* Sc$_2$YN$_3$ (No. 71), at the lattice parameters of Sc$_2$InN$_3$: r²SCAN calculated smallest direct gap 0.827 eV
* cesium lead iodide (No. 221), at the lattice parameters of CsPbBr$_3$: GW (G0W0@LDA) calculated smallest direct gap 1.015 eV
* KZnLuH6 (P3m1): PBE+U calculated smallest direct gap 1.558 eV
* ScHS$_2$ (No. 36), (010) biaxial strain, ε = +1.5%: PBE+D3(BJ) calculated smallest direct gap 1.753 eV